Computed values

Calculations on one impact of a neutral 25 eV H atom on hydrogen-terminated silicon (100) in the 2×1 reconstruction (one H at each end of every dimer) (incident along the normal, on a line that passes 1.92 Å from Si 1.2 Å below the top and 0.14 Å from Si 2.5 Å below the top, slab at 0 K, at the moment of the greatest force on the projectile) with PBEsol on r2SCAN geometries (remark: not checked against measurements; the pseudopotentials make the closest collision's repulsion too low; one trajectory, not a mean) yield a PE vs. resting slab + distant projectile of 22.57 eV.